Calculated properties

the elementary step CH2NC* + O* → CHNC* + OH* on Mo(111) was studied in RPBE//rev-vdW-DF2 (remark: not checked against measurements), where its energy change of the surface reaction, each species adsorbed on its own equals 0.00 eV.
Within optB88-vdW//r²SCAN+rVV10, the reaction N-H* + RuO4 → N-RuO3(OH)* on amorphous Si3N4 with F and NH surface densities of 4.3 and 4.3 nm⁻², respectively (1.16 nm² supercell) (remark: not checked against measurements; a structure isn't fully relaxed; its edge-sharing tetrahedra may be unusually reactive; one patch of a glass that a learned potential made; the slab has a lower form) is found to have a final-state energy with products adsorbed, relative to reactants at infinite separation of 0.53 eV.
Within optB88-vdW//rev-vdW-DF2, the CH3N* → CH3* + N* step on the Ni-terminated δ-Ni2Si(100) slab (axes b < a < c) (remark: not checked against measurements) is found to have an energy change of the surface reaction, each species adsorbed on its own of 0.44 eV.
Within RPBE//rev-vdW-DF2, the elementary step BH3* + Cl* → BH2* + HCl* on Ru(0001) (remark: not checked against measurements) is found to have an energy change of the surface reaction, each species adsorbed on its own of 1.91 eV.
*SiI3 → *SiI2 + *I on t-WSi2(112) (tetragonal phase, Si-terminated) was studied in RPBE//rev-vdW-DF2 (remark: not checked against measurements; a pose with a barely broken bond is lower), where its energy change of the surface reaction, each species adsorbed on its own equals -0.44 eV.
dissociation of adsorbed Pt(CH3)2 into adsorbed Pt(CH2)(CH3) and an adsorbed H atom on Si-terminated PtSi(011) (axes b < a < c) was studied in optB88-vdW//rev-vdW-DF2 (remark: this method puts whole depositions too far uphill; a pose with a barely broken bond is lower), where its energy change of the surface reaction, each species adsorbed on its own equals -0.02 eV.
the reaction CH3NH* → CH3N* + H* on Si-terminated Mo5Si3(110) was studied in rev-vdW-DF2 (remark: not checked against measurements), where its energy change of the surface reaction, each species adsorbed on its own equals -0.35 eV.
Within rev-vdW-DF2//r²SCAN+rVV10, the reaction SiMe3(NMe2) → SiMe3* + NMe2* (with further changes of bonds; SiMe3(NMe2) = (dimethylamino)trimethylsilane) on pristine C54-TiSi2(001) (1.57 nm² supercell) (remark: not checked against measurements; other bonds change too; the slab has a lower form) is found to have a reaction energy to the adsorbed products relative to the separated reactants (annealed surface) of -1.32 eV.
the reaction AlH(Cp)* → Al(Cp)* + H* on Al/Ir-terminated IrAl(110) was studied in optB88-vdW//rev-vdW-DF2 (remark: this method puts whole depositions too far uphill), where its energy change of the surface reaction, each species adsorbed on its own equals -0.54 eV.
Within rev-vdW-DF2, CuO(Me-amd)* → Cu(Me-amd)* + O* on Cu(111) (Me-amd: N,N'-dimethylacetamidinate) (remark: this method puts whole depositions too far uphill) is found to have an energy change of the surface reaction, each species adsorbed on its own of 0.56 eV.
the reaction Ir(acac)(CO)2* → Ir(CH3C(O)CC(CH3)O)(CO)2* + H* on Ir(111) precovered with 5.6 CO per nm² (1.61 nm² cell, acac: acetylacetonate) was studied in rev-vdW-DF2 (remark: this method puts whole depositions too far uphill), where its energy change of the surface reaction, each species adsorbed on its own equals -0.37 eV.
Within optB88-vdW//rev-vdW-DF2, the reaction Al(N(CH3)2)2(iPr-amd)* → Al(N(CH3)2)(iPr-amd)* + N(CH3)2* on Al/Ni-terminated NiAl(110) (iPr-amd: N,N'-diisopropylacetamidinate) (remark: this method puts whole depositions too far uphill) is found to have an energy change of the surface reaction, each species adsorbed on its own of -0.23 eV.